| Crystal | Symmetry | System | Functional | Remark | Result |
|---|---|---|---|---|---|
| monoclinic HfO<sub>2</sub> | No. 14 | complex formed by nitrogen substituting for oxygen and an oxygen-site vacancy, on the O site with 4 Hf neighbours at a mean 2.20 Å and the O site with 4 Hf neighbours at a mean 2.20 Å, net spin 1 μB at charge 0 and 0 μB at charge -1, in a metastable form at charge 0 | r²SCAN + one-dimensional multiphonon theory with HSE06 coupling | such values missed their lab check badly, and real capture can be far faster | direct multiphonon electron capture cross-section at room temperature, charge state 0 1.8e-15 cm² |
| ZnGaInO<sub>4</sub> | No. 10 | complex formed by tin substituting for gallium and a gallium-site vacancy, with its cations ordered, net spin 1 μB at charge +1 and 2 μB at charge 0, in a metastable form at charge +1 | HISS + one-dimensional multiphonon theory with HSE06 coupling | may be a broken-symmetry spin state; one charge is never the lowest (negative U); the spin is unsure; the carrier's state changes on the way, so the curve is extrapolated; from an extrapolated curve; other routes probably dominate; such values missed their lab check badly, and real capture can be far faster | direct multiphonon electron capture cross-section at room temperature, charge state +1 2.4e-19 cm² |
| HfSiO4 | I41/amd | N on O's site, net spin 0 μB at charge +1 and 1 μB at charge 0 | HSE06 + one-dimensional multiphonon theory | one charge is never the lowest (negative U); the same atoms are lower as another defect; the spin is unsure; a lower electronic state was found; the carrier changes its orbital on the way; one vibration describes it poorly; other routes probably dominate; such values missed their lab check badly, and real capture can be far faster | direct multiphonon hole capture cross-section at room temperature, charge state 0 1.5e-20 cm²; direct multiphonon hole capture cross-section at 150 K, charge state 0 4.1e-24 cm²; direct multiphonon hole capture cross-section at 450 K, charge state 0 2.7e-19 cm²; hole capture coefficient C<sub>p</sub> at room temperature by direct multiphonon capture, initial charge state 0 9.1e-14 cm³/s; local Arrhenius activation energy of the cross-section for capturing a hole at charge 0, near 300 K 0.23 eV |
| diamond cubic Si | Fd-3m | Au on Si's site next to Ge on Si's site, net spin 2 μB at charge +1 and 3 μB at charge 0 | DD-r²SCAN + one-dimensional multiphonon theory with HSE06 coupling | the spin is unsure; the carrier changes its orbital on the way; from an extrapolated curve; such values missed their lab check badly, and real capture can be far faster | direct multiphonon hole capture cross-section at room temperature, charge state 0 5.6e-15 cm² |
| rutile (TiO<sub>2</sub>) | - | oxygen-site vacancy, net spin 1 μB at charge +1 and 2 μB at charge 0 | DD-r²SCAN + one-dimensional multiphonon theory with HSE06 coupling | depends on the cell's size; from an extrapolated curve; other routes probably dominate; such values missed their lab check badly, and real capture can be far faster | direct multiphonon electron capture cross-section at room temperature, charge state +1 8.5e-16 cm² |
| α-quartz GeO<sub>2</sub> | - | nitrogen substituting for oxygen, net spin 1 μB at charge 0 and 0 μB at charge -1 | HSE06 + one-dimensional multiphonon theory | other routes probably dominate; such values missed their lab check badly, and real capture can be far faster | direct multiphonon electron capture cross-section at room temperature, charge state 0 3.7e-19 cm²; direct multiphonon electron capture cross-section at 150 K, charge state 0 1.8e-19 cm²; direct multiphonon electron capture cross-section at 450 K, charge state 0 7.3e-19 cm²; direct multiphonon rate coefficient for electron capture at room temperature into the defect with initial charge q = 0 6.7e-12 cm³/s; E<sub>a</sub> of the electron capture cross section around 300 K, defect initially in charge state 0 0.04 eV |
| theta-Al2O3 | C2/m | vacancy of O, on the O site with 3 Al neighbours at a mean 1.79 Å, net spin 0 μB at charge 0 and 1 μB at charge -1 | DD-r²SCAN + one-dimensional multiphonon theory with HSE06 coupling | such values missed their lab check badly, and real capture can be far faster | direct multiphonon electron capture cross-section at room temperature, charge state 0 1.1e-14 cm² |
| beta-Si<sub>3</sub>N<sub>4</sub> | - | complex formed by carbon substituting for silicon and hafnium substituting for silicon, net spin 1 μB at charge +1 and 0 μB at charge 0, in a metastable form at charge +1 | DD-r²SCAN + one-dimensional multiphonon theory with HSE06 coupling | from an extrapolated curve; near or past the s-wave limit, so it only shows fast capture; such values missed their lab check badly, and real capture can be far faster | direct multiphonon hole capture cross-section at room temperature, charge state 0 4.7e-14 cm² |
| 3C-SiC | No. 216 | gold substituting for silicon, net spin 2 μB at charge -1 and 1 μB at charge -2 | r²SCAN + one-dimensional multiphonon theory with HSE06 coupling | the spin is unsure; one charge would lose its carrier to a band; the carrier changes its orbital on the way; such values missed their lab check badly, and real capture can be far faster | direct multiphonon electron capture cross-section at room temperature, charge state -1 4.9e-18 cm² |
| sinoite (Si<sub>2</sub>N<sub>2</sub>O) | - | nickel substituting for silicon, net spin 4 μB at charge 0 and 3 μB at charge -1 | HISS + one-dimensional multiphonon theory with HSE06 coupling | the spin is unsure; from an extrapolated curve; near or past the s-wave limit, so it only shows fast capture; such values missed their lab check badly, and real capture can be far faster | direct multiphonon hole capture cross-section at room temperature, charge state -1 2e-14 cm² |
| cubic Y<sub>2</sub>O<sub>3</sub> | - | bismuth substituting for yttrium, on the Y site with 6 O neighbours at a mean 2.28 Å, net spin 1 μB at charge -1 and 0 μB at charge -2, in a metastable form at charge -1 | r²SCAN + one-dimensional multiphonon theory with HSE06 coupling | one charge is never the lowest (negative U); other routes probably dominate; such values missed their lab check badly, and real capture can be far faster | direct multiphonon electron capture cross-section at room temperature, charge state -1 5.9e-18 cm² |
| ZnO | - | gold substituting for zinc, net spin 0 μB at charge +1 and 1 μB at charge 0 | DD-r²SCAN + one-dimensional multiphonon theory with HSE06 coupling | a lower electronic state was found; one vibration describes it poorly; other routes probably dominate; such values missed their lab check badly, and real capture can be far faster | direct multiphonon electron capture cross-section at room temperature, charge state +1 2.3e-14 cm² |